When glassy Si–Al–O–N (31.6 at.% Si, 7.9 at.% Al, 31.5 at.% O and 29 at.% N) is calculated with r²SCAN+rVV10 (remark: a learned potential made the glass; this method failed its lab check; its conductivities tend to be low), the AF thermal conductivity at 300 K is 1.18 W/mK and the heat diffusivity at 300 K is 0.577 mm²/s.

We ran r²SCAN+rVV10 on glassy Sn15.6Zn15.6Ga8.8O60 (remark: a learned potential made the glass; this method failed its lab check; its conductivities tend to be low) and found that its AF thermal conductivity at 300 K is 0.840 W/mK and its heat diffusivity at 300 K is 0.321 mm²/s.

When glassy Zr20.3Ti13O66.7 is calculated with r²SCAN+rVV10 (remark: a learned potential made the glass; this method failed its lab check; its conductivities tend to be low), the AF thermal conductivity at 300 K is 1.09 W/mK and the heat diffusivity at 300 K is 0.417 mm²/s.

We ran r²SCAN+rVV10 on glassy Hf19.5Sc9La7.6O63.9 (remark: a learned potential made the glass; this method failed its lab check; its conductivities tend to be low) and found that its AF thermal conductivity at 300 K is 0.820 W/mK and its heat diffusivity at 300 K is 0.334 mm²/s.

We ran r²SCAN+rVV10 on glassy GeTeSe (atomic ratio Ge:Te:Se = 21:50:29) (remark: a learned potential made the glass; this method failed its lab check; its conductivities tend to be low) and found that its AF thermal conductivity at 300 K is 0.126 W/mK and its heat diffusivity at 300 K is 0.107 mm²/s.

When glassy AsSbTeSe (atomic ratio As:Sb:Te:Se = 28:6:52:14) is calculated with r²SCAN+rVV10 (remark: a learned potential made the glass; this method failed its lab check; its conductivities tend to be low), the AF thermal conductivity at 300 K is 0.135 W/mK and the heat diffusivity at 300 K is 0.112 mm²/s.

We ran r²SCAN+rVV10 on glassy SiCNO (atomic ratio Si:C:N:O = 26:53:14:7, ρ = 2.955 g/cm³) (remark: a learned potential made the glass; this method failed its lab check; its conductivities tend to be low) and found that its AF thermal conductivity at 300 K is 1.31 W/mK and its heat diffusivity at 300 K is 0.618 mm²/s.

When glassy GeAsTe (atomic ratio Ge:As:Te = 27:36:37) is calculated with r²SCAN+rVV10 (remark: a learned potential made the glass; this method failed its lab check; its conductivities tend to be low), the AF thermal conductivity at 300 K is 0.149 W/mK and the heat diffusivity at 300 K is 0.112 mm²/s.

We ran r²SCAN+rVV10 on glassy Si16Ge10.1Al4.5B4.2O65.2 (remark: a learned potential made the glass; this method failed its lab check; its conductivities tend to be low) and found that its AF thermal conductivity at 300 K is 0.721 W/mK and its heat diffusivity at 300 K is 0.403 mm²/s.

We ran r²SCAN+rVV10 on glassy Ta19.6Ba4.7Zr4.1Ge3.2O68.4 (remark: a learned potential made the glass; this method failed its lab check; its conductivities tend to be low) and found that its AF thermal conductivity at 300 K is 0.627 W/mK and its heat diffusivity at 300 K is 0.288 mm²/s.

We ran r²SCAN+rVV10 on glassy Si30.1Mg4.9O65 (remark: a learned potential made the glass; this method failed its lab check; its conductivities tend to be low) and found that its AF thermal conductivity at 300 K is 0.933 W/mK and its heat diffusivity at 300 K is 0.534 mm²/s.

When glassy Al27.7Si10.2O62 is calculated with r²SCAN+rVV10 (remark: a learned potential made the glass; this method failed its lab check; its conductivities tend to be low), the AF thermal conductivity at 300 K is 1.23 W/mK and the heat diffusivity at 300 K is 0.547 mm²/s.

We ran r²SCAN+rVV10 on glassy Ta17.9Ga9.6Hf4.5O68.1 (remark: a learned potential made the glass; this method failed its lab check; its conductivities tend to be low) and found that its AF thermal conductivity at 300 K is 0.662 W/mK and its heat diffusivity at 300 K is 0.294 mm²/s.

When glassy Zn23.7In15.2Al5.8O55.3 is calculated with r²SCAN+rVV10 (remark: a learned potential made the glass; this method failed its lab check; its conductivities tend to be low), the AF thermal conductivity at 300 K is 0.742 W/mK and the heat diffusivity at 300 K is 0.286 mm²/s.

We ran r²SCAN+rVV10 on glassy Zr13.6Ta10.7Hf7.3O68.5 (remark: a learned potential made the glass; this method failed its lab check; its conductivities tend to be low) and found that its AF thermal conductivity at 300 K is 0.831 W/mK and its heat diffusivity at 300 K is 0.345 mm²/s.

We ran r²SCAN+rVV10 on glassy SiSe (atomic ratio Si:Se = 33:67) (remark: a learned potential made the glass; this method failed its lab check; its conductivities tend to be low) and found that its AF thermal conductivity at 300 K is 0.170 W/mK and its heat diffusivity at 300 K is 0.147 mm²/s.

When amorphous Ta42Te58 oxide is calculated with r²SCAN+rVV10 (remark: a learned potential made the glass; this method failed its lab check; its conductivities tend to be low), the AF thermal conductivity at 300 K is 0.547 W/mK and the heat diffusivity at 300 K is 0.265 mm²/s.

We ran r²SCAN+rVV10 on glassy GeTeS (atomic ratio Ge:Te:S = 30:21:49) (remark: a learned potential made the glass; this method failed its lab check; its conductivities tend to be low) and found that its AF thermal conductivity at 300 K is 0.162 W/mK and its heat diffusivity at 300 K is 0.130 mm²/s.

We ran r²SCAN+rVV10 on amorphous As14Ge11Se48Te27 (remark: a learned potential made the glass; this method failed its lab check; its conductivities tend to be low) and found that its AF thermal conductivity at 300 K is 0.125 W/mK and its heat diffusivity at 300 K is 0.101 mm²/s.

We ran r²SCAN+rVV10 on glassy PSeS (atomic ratio P:Se:S = 5:68:27) (remark: a learned potential made the glass; this method failed its lab check; its conductivities tend to be low) and found that its AF thermal conductivity at 300 K is 0.120 W/mK and its heat diffusivity at 300 K is 0.0950 mm²/s.

When amorphous Ti70Nb30 oxide is calculated with r²SCAN+rVV10 (remark: a learned potential made the glass; this method failed its lab check; its conductivities tend to be low), the AF thermal conductivity at 300 K is 0.984 W/mK and the heat diffusivity at 300 K is 0.407 mm²/s.

We ran r²SCAN+rVV10 on glassy Ta18.6La14O67.4 (remark: a learned potential made the glass; this method failed its lab check; its conductivities tend to be low) and found that its AF thermal conductivity at 300 K is 0.665 W/mK and its heat diffusivity at 300 K is 0.304 mm²/s.

We ran r²SCAN+rVV10 on glassy Si–B–O–N (32.5 at.% Si, 9.2 at.% B, 17.5 at.% O and 40.8 at.% N) (remark: a learned potential made the glass; this method failed its lab check; its conductivities tend to be low) and found that its AF thermal conductivity at 300 K is 1.22 W/mK and its heat diffusivity at 300 K is 0.614 mm²/s.

We ran r²SCAN+rVV10 on amorphous Ge28As27Te26S19 (remark: a learned potential made the glass; this method failed its lab check; its conductivities tend to be low) and found that its AF thermal conductivity at 300 K is 0.151 W/mK and its heat diffusivity at 300 K is 0.111 mm²/s.